Crystal  Space group  Theory  Result
triclinic (NH<sub>4</sub>)<sub>2</sub>Si(NH<sub>3</sub>)S<sub>3</sub>·2NH<sub>3</sub>  P-1  r2SCAN+rVV10  3p-projected electron count per S site in the occupied bands 4.9; normalized first moment of the occupied S 3p projected density of states about the VBM -1.25 eV
tetragonal HfMg  P4/nmm  r2SCAN  5d-projected electron count per Hf site in the occupied bands 3.2; normalized first moment of the occupied Hf 5d projected density of states about E<sub>F</sub> -1.71 eV
orthorhombic MnCaBaTe<sub>3</sub>  Cmcm  r2SCAN+rVV10  5p-projected electron count per Te site in the occupied bands 5.2; normalized first moment of the occupied Te 5p projected density of states about the VBM -1.66 eV
orthorhombic AgTl<sub>2</sub>CsBr<sub>4</sub>  Cmcm  r2SCAN+rVV10  5p-projected electron count per Cs site in the occupied bands 6.0; normalized first moment of the occupied Cs 5p projected density of states about the VBM -7.71 eV; 6s-projected electron count per Tl site in the occupied bands 2.0; normalized first moment of the occupied Tl 6s projected density of states about the VBM -3.77 eV; 6p-projected electron count per Tl site in the occupied bands 0.8; 4d-projected electron count per Ag site in the occupied bands 9.9
hexagonal Co<sub>6</sub>Ge<sub>2</sub>P  P-62m  r2SCAN  3p-projected electron count per P site in the occupied bands 3.7; normalized first moment of the occupied P 3p projected density of states about E<sub>F</sub> -6.11 eV
monoclinic Co<sub>3</sub>GeSe<sub>5</sub>  P2/m  r2SCAN  3d-projected electron count per Co site in the occupied bands 7.8; normalized first moment of the occupied Co 3d projected density of states about E<sub>F</sub> -2.16 eV; 4s-projected electron count per Ge site in the occupied bands 1.6; normalized first moment of the occupied Ge 4s projected density of states about E<sub>F</sub> -8.38 eV; 4p-projected electron count per Ge site in the occupied bands 2.6; normalized first moment of the occupied Ge 4p projected density of states about E<sub>F</sub> -3.39 eV
cubic AmGdBa<sub>2</sub>O<sub>6</sub>  Fm-3m  r2SCAN  5p-projected electron count per Ba site in the occupied bands 5.9; normalized first moment of the occupied Ba 5p projected density of states about the VBM -12.03 eV; 5d-projected electron count per Gd site in the occupied bands 1.3; normalized first moment of the occupied Gd 5d projected density of states about the VBM -3.03 eV; 4f-projected electron count per Gd site in the occupied bands 7.1; normalized first moment of the occupied Gd 4f projected density of states about the VBM -2.36 eV
tetragonal Fr<sub>2</sub>SeBr<sub>4</sub>  I4/mmm  r2SCAN+rVV10  4p-projected electron count per Se site in the occupied bands 3.8; normalized first moment of the occupied Se 4p projected density of states about the VBM -2.69 eV; 4p-projected electron count per Br site in the occupied bands 5.5; normalized first moment of the occupied Br 4p projected density of states about the VBM -1.86 eV